Crystal & Space group & Theory & Result \\
\hline
La$_2$Pd$_4$Ga$_5$ & #69 & DFT (r2SCAN) & mean Bader charge (La) 1.55 e; mean Bader charge (Pd) -0.82 e; mean Bader charge (Ga) 0.04 e \\
YZr$_2$ & #63 & DFT (r2SCAN) & reflectance (450 nm) 59 %; reflectance (550 nm) 61 %; reflectance (633 nm) 60 %; reflectance (650 nm) 60 % \\
NbVO$_5$ & #14 & DFT (r2SCAN) & hole mass (along b) 2.4 m_e; hole mass (at 3° from c) 3.1 m_e; hole mass (at 3° from the normal to the bc plane) 24 m_e \\
YMgSn$_2$ & #123 & DFT (r2SCAN) & states at Fermi level with spin-orbit coupling 0.48 per eV per atom \\
Bi$_{14}$O$_{16}$(SeO$_4$)$_5$ & #5 & r²SCAN shifted to the HSE06 gap & refractive index at 589 nm (perpendicular to the ab plane) 2.20; refractive index at 589 nm (along b) 2.25; refractive index at 589 nm (along a) 2.27 \\
VRuIrAl & #216 & DFT (r2SCAN) & calculated band gap 0.00 eV \\
TiRuPtCu & #47 & DFT (r2SCAN) & states at Fermi level with spin-orbit coupling 0.69 per eV per atom; cohesive energy with spin-orbit coupling 5.47 eV/atom \\
TiP4O12 & C2/c & DFT (r2SCAN) & mean Bader charge (Ti) 2.50 e; mean Bader charge (P) 3.89 e; mean Bader charge (O) -1.50 e \\